First-principles data

We ran PBEsol on Li3VO4 (space group P2/c) (-3% uniaxial strain along [010], other dimensions held) and found that its hole effective mass mh* harmonically averaged over directions is 1.389 m₀, its strain-induced change in total energy is 5.492 meV/atom and its uniaxial stress (tension positive) is -6.584 GPa.
We ran mBEEF on Na2Nb2Se3Te (space group P3m1) and found that its hole effective mass mh* harmonically averaged over directions is 0.646 m₀.